Calculated properties

N on O's site in amorphous InGaZnO4 of low density (5.53 g/cm³), at an O site originally bonded to Ga at 1.90 Å, In at 2.25 Å, In at 2.25 Å, In at 2.32 Å
functional: HSE06
remark: a learned potential made the glass; not checked against measurements, and a related check on crystals missed; one site in one model
energy of the oxygen vacancy filling reaction with half a molecule of N2 (defect charge 0 unfilled and -1 filled, Fermi level at the conduction band minimum, negative if favoured): 1.91 eV
energy of the oxygen vacancy filling reaction with half a molecule of N2 (defect charge +2 unfilled and -1 filled, Fermi level at the conduction band minimum, negative if favoured): 1.17 eV